Simulation summary

pristine Mo(110) compared to a-SiO₂ with a surface OH density of 4.1 per nm², initial uptake of MoO2Cl2 after the inhibitor hexamethyldisilazane (100 Pa; a full layer wherever it stays), precursor supplied at 10 Pa / transition-state theory on optB88-vdW//r2SCAN+rVV10 (no better than guessing on published processes) (remark: r2SCAN+rVV10 missed its lab check on sticking probabilities; first steps on ideal surfaces, not a film's selectivity; one patch of a glass that a learned potential made; the reference surface relaxed to a lower form; the slab has a lower form; this approach missed its lab check on selectivity) / base-10 logarithm of the uptake rate on Mo(110) relative to SiO₂ at 250 °C 12.0